DFT results

According to SevenNet-l3i5 (machine-learned potential), WMo2CrC4 (Cm) has a VRH shear modulus G of 152.9 GPa, a Young's modulus E in the Hill approximation of 400.6 GPa, an ω_max(Γ) of the simulation cell of 745.3 cm^-1, a configurational energy relative to the ordered Pmm2 structure containing 44% unlike pairs of -4.300 meV/atom, a VRH Poisson's ratio of 0.310 and an aggregate compressional wave velocity VP of 7.521 km s⁻¹.